r2SCAN+rVV10 predicts that As2HfSr (R-3m, rhombohedral) has a net moment of 0.0 μB per atom.
r²SCAN predicts that Cs4CaP (P4/nmm) (remark: the magnetic order is undecided) has a largest atomic moment of 0.06 μB, a magnetisation of 0.01 T and a size of the spin polarisation at Fermi level of 22 %.